DFT results

r2SCAN+rVV10 gives Si2H6/hydroxylated anatase TiO2(001), terminal OH density 4.7 nm⁻² (molecular adsorbate, areal density 0.78 nm⁻²) (remark: the real surface's reconstruction is left out; at best metastable, as a reacted form is lower in r2SCAN+rVV10) a minimum non-bonding separation of adsorbate H from surface Ti of 3.08 Å, a largest adsorption-induced change in Si-Si bond length of 0.015 Å and a largest change in Si-H bond length on adsorption of 0.006 Å.